Simulation summary

r2SCAN gives the γ-line for a rigid shift of 1/3[11̄00] on the (0001) plane of GaN (gallium nitride) (space group P6₃mc) (glide set, 3% normal extension of the slip plane, enthalpy-type fault energy at the fixed normal stress this strain produces) a magnitude of the slip vector of 1.838 Å.
r2SCAN predicts that slip by 1/6[11-2] on (111) in Au (space group Fm-3m) (under 2% compressive biaxial strain in the plane) has a magnitude of the slip vector of 1.650 Å.
r2SCAN predicts that the γ-line for a rigid shift of 1/2[11̄1] on the (110) plane of Nb (niobium) (space group Im3̄m) (2% biaxial tensile strain in the plane) has a magnitude of the slip vector of 2.918 Å.
r2SCAN gives the γ-line for a rigid shift of 1/2[11̄1] on the (110) plane of V (vanadium) (space group Im3̄m) (2% in-plane biaxial compression) a magnitude of the slip vector of 2.532 Å.
r2SCAN gives the γ-line for a rigid shift of 1/2[11̄0] on the (111) plane of GaAs (gallium arsenide) (space group F4̄3m) (shuffle-set slip, in-plane biaxial strain of −2% (negative = compressive)) a magnitude of the slip vector of 3.928 Å.
r2SCAN gives slip by 1/3[1-100] on (0001) in InN (space group P63mc) (in the glide set, under 2% compressive biaxial strain in the plane) a magnitude of the slip vector of 2.007 Å.
r2SCAN predicts that the γ-line for a rigid shift of 1/3[21̄1̄0] on the (0001) plane of Ge (germanium) (space group P6₃/mmc) (on the shuffle plane) has a magnitude of the slip vector of 3.997 Å.
r2SCAN predicts that slip by 1/2[1-10] on (111) in ZnSe (space group F-43m) (in the shuffle set, under 2% compressive biaxial strain in the plane) has a magnitude of the slip vector of 3.927 Å.
r2SCAN gives the γ-line for a rigid shift of 1/6[112̄] on the (111) plane of SiC (silicon carbide) (space group F4̄3m) (twinning-type slip in the glide set, adjacent to an intrinsic stacking fault) a magnitude of the slip vector of 1.778 Å.
r2SCAN gives the γ-line for a rigid shift of 1/2[11̄0] on the (111) plane of AlSb (aluminum antimonide) (space group F4̄3m) (on the shuffle plane) a magnitude of the slip vector of 4.368 Å.
r2SCAN predicts that shear displacement by [001] across the (010) plane in GeO₂ (germania) (space group P4₂/mnm) (cut between adjacent atomic planes with a spacing of 0.49 Å) has a magnitude of the slip vector of 2.870 Å.
r2SCAN gives shear displacement by [001] across the (110) plane in RhAl (rhodium aluminide) (space group Pm3̄m) (2% biaxial tensile strain in the plane) a magnitude of the slip vector of 3.038 Å.
r2SCAN predicts that the γ-line for a rigid shift of 1/2[11̄1] on the (110) plane of CoAl (cobalt aluminide) (space group Pm3̄m) (compressed by 3% perpendicular to the plane, with the work term for that constant stress included) has a magnitude of the slip vector of 2.445 Å.
r2SCAN predicts that the γ-line for a rigid shift of 1/6[112̄] on the (111) plane of GaP (gallium phosphide) (space group F4̄3m) (glide set, εxx = εyy = +2% with z along the slip-plane normal) has a magnitude of the slip vector of 2.270 Å.
r2SCAN predicts that slip by 1/3[11-20] on (0001) in Ga2O3 (space group R-3c) (between atomic planes 0.59 Å apart) has a magnitude of the slip vector of 4.986 Å.
r2SCAN predicts that slip by 1/3[-12-10] on (10-10) in Ti (space group P63/mmc) (under 3% compressive strain along the plane's normal, counting the work against that constant stress) has a magnitude of the slip vector of 2.936 Å.